HSE06 on r2SCAN+rVV10 geometries gives an antiparallel MoSe2-on-WSe2 heterobilayer with AbA CbC stacking (ABC notation starting at the bottom, uppercase for anion sites, common lattice imposed by strain, perpendicular applied field D/ε0, negative downward, structure not re-relaxed under the field) (remark: not checked against measurements) an out-of-plane electronic polarizability per area over ε0 (slope of the potential step against the field) of 11.02 Å.
rev-vdW-DF2 on r2SCAN+rVV10 geometries predicts that one V atom on free-standing monolayer 1T-SnS2 with two S vacancies, one in each face and as close as they can be (remark: not checked against measurements; may not be converged; a trap on the path costs more to leave; assumes that the spin changes freely) has a barrier to pass through the sheet from where it lands of 1.45 eV.
HSE06 ΔSCF predicts that an O atom (bonded to 4 Hf at 2.11 to 2.59 Å; 4.5 Å from the defect's centre; 3.4 Å into the amorphous HfO2 from the interface) at an O vacancy (charge +1; spin moment 1 μB; 4.1 Å into the amorphous HfO2 from the interface) in a stack of amorphous HfO2 film on amorphous Al2O3 (remark: atoms' shifts narrowly missed their lab check; one small model of the interface; the mean of any spin-split line; includes a wider rearrangement of the stack) has a core-level O 1s binding-energy shift (relative to the mean line inside the amorphous HfO2 without the defect) of -0.09 eV.
ωB97M-V/SMD//B3LYP-D4 with no outer waters predicts that [In(OH)4]⁻(aq) (tetrahedral geometry, singlet state) has a HOMO energy of -10.221 eV, a LUMO energy (may be a diffuse state) of 0.280 eV, a continuum solvation energy of -305.6 kJ/mol and a dipole moment (about the center of mass) of 5.60 D.
rev-vdW-DF2 gives BH(ads) on F-precovered Ir(211) with an F areal density of 14.6 × 10^14 cm⁻² (slab cell with a surface area of 1.09 nm²) (remark: this method missed its lab check on clean surfaces; the layer rearranges into a higher form than its reference, and a lower one may exist; the layer has a lower arrangement that the search missed) a formation energy (against BH3(g) and H2(g)) of -1.39 eV and a change in adsorption energy from the clean surface (positive if weaker) of 1.15 eV.
r²SCAN gives the magnesium–arsenic complex (Mg_Si–As_Si) in 4H-silicon carbide (P6_3mc) (4H polytype, charge +1, Cs symmetry, local vibrational mode: the 3rd highest of 4, mostly of atoms other than the defect's Mg, in a phonon gap) a share of the mode's kinetic energy (on a C 2.10 Å from the defect's Mg) of 0.58, a share of the mode's kinetic energy (on a nearby Si) of 0.07 and a share of the mode's kinetic energy (on the defect's Mg) of 0.04.
HSE gives an interstitial O2 in amorphous InGaZnO_x (In:Ga:Zn = 2:1:1) (at a site beside a void where it rests at charge 0 as a triplet O2 molecule, with O bonded to In at 2.54 Å, In at 2.57 Å, and O bonded to no metal) (remark: a learned potential made the glass; not checked against measurements, and a related check on crystals missed; one site in one model; includes a lasting rearrangement of the glass) a transition level below conduction band (0/-2) of 0.83 eV and a transition level below conduction band (-1/-2) of 0.72 eV.
ωB97M-V without VV10//ωB97X-D3(BJ) gives gaseous HfEt(NMe2) (name: (dimethylamido)(ethyl)hafnium) (remark: not checked against measurements; the spin-orbit correction may lower a closed shell slightly too much) a mean static electronic polarizability of 21.0 Å³.
r2SCAN-D4//ωB97X-D3(BJ) gives the gas-phase ligand exchange Cu(dmap)2 + Si2H6 → CuH(dmap) + CH3N(CH3)CH2CH(CH3)OSiH2SiH3 (dmap: 1-dimethylamino-2-propoxide) (remark: not checked against measurements; the saddle lies below the separated products) an activation enthalpy at 298 K (from separated reactants, doublet path) of 12.4 kJ/mol.
ωB97M-V//PBE0-D3(BJ) gives the gas-phase reaction Sr(OtBu)2 → Sr(OH)(OtBu) + Me2C=CH2 (remark: not checked against measurements) an activation enthalpy at 298 K (one step) of 252.9 kJ/mol, a Gibbs energy of activation at 298 K and 1 bar (one step) of 255 kJ/mol, a Gibbs energy of activation at 500 K and 1 bar (one step) of 256 kJ/mol and a Gibbs energy of activation at 700 K and 1 bar (one step) of 258 kJ/mol.
r2SCAN+rVV10 on rescaled rev-vdW-DF2 geometries gives Ta in place of one Pd atom 1.9 Å below the Pd(100) surface (remark: the same calculation in rev-vdW-DF2 missed its lab check on pure metals) a substitution energy (Ta taken from solid Ta, Pd returned to solid Pd) of -3.46 eV and a segregation energy (from the like site 3.9 Å deep, negative if this site is favored) of -0.22 eV.
LAK on r2SCAN geometries predicts that an In atom (neighbours O at 2.09, 2.13, 2.17 and 2.20 Å; nearest metal In at 3.14 Å; 2.19 Å from the defect) with the most spin in its sphere at an O vacancy (charge +1; the missing O was bonded to 2 In, 1 Ga and 1 Zn; nearest metals In at 2.1 Å, In at 2.2 Å, Ga at 2.4 Å, Zn at 2.5 Å and In at 3.2 Å) in amorphous-phase InGaZnO4 (remark: a learned potential made the glass; this form is never the stable one in HSE06) has a net s spin on the atom (in its PAW sphere) of 0.086 electrons, a net p spin on the atom (in its PAW sphere) of 0.054 electrons and a net d spin on the atom (in its PAW sphere) of 0.007 electrons.
HSE predicts that an interstitial N2 molecule in a-InZnO with In:Zn = 1:2 (relative to N2 gas with EF at the conduction band minimum, for a void-adjacent site whose q = 0 configuration is molecular N2 with neither N metal-bound) (remark: a learned potential made the glass; not checked against measurements; without dispersion; one site in one model) has a formation energy (charge 0) of 1.61 eV.
r2SCAN+rVV10 gives an isolated slab with 8 metal-atom layers built from bulk P21/c Hf0.5Zr0.5O2 in the (011) orientation (alternating Hf and Zr planes, 2 O per surface per 38 Å² cell replaced by 2 F each) (remark: not checked against measurements) a mean cation Bader charge in cation layer 1 (counted from the surface, mean of both faces) of 2.72 e, a mean cation Bader charge in cation layer 2 (counted from the surface, mean of both faces) of 2.68 e, a mean cation Bader charge in cation layer 3 (counted from the surface, mean of both faces) of 2.66 e and a mean cation Bader charge in cation layer 4 (counted from the surface, mean of both faces) of 2.66 e.
r2SCAN+rVV10//rev-vdW-DF2 gives the surface reaction Al(C2H5)3Br_ads → Al(C2H5)2Br_ads + C2H5_ads on Al3Ta(110), Al termination (remark: the same calculation in rev-vdW-DF2 missed its lab check; only an estimate, as no saddle converged) an activation barrier from the adsorbed reactant of 0.50 eV.
RPBE + transition-state theory with a kT/h prefactor gives a Si dangling bond (backed by three Si, a model of the Pb1 centre) near the interface of Si4O5N2 on Si(001) (1.0 Å into the Si from interface 2, total charge 0, reaction: Si• + H2 → Si-H + H) (remark: one path at one site in one model; the released atom ends up bonded, not free; the same calculation in HSE06 missed its lab check) a log10 of the zero-point-corrected forward rate per second (at 125 °C) of 3.6, a log10 of the zero-point-corrected forward rate per second (at 400 °C) of 7.6, a log10 of the zero-point-corrected reverse rate per second (at 125 °C) of 8.9 and a log10 of the zero-point-corrected reverse rate per second (at 400 °C) of 10.7.